Computed values

compound  space group  method  γ_surf [J m⁻²]
VO₂Cl(001) surface  Pnma, #62  r2SCAN+rVV10  0.19
Ta₃NbN₄(112̄0) surface  P6̄m2, #187  r2SCAN  3.25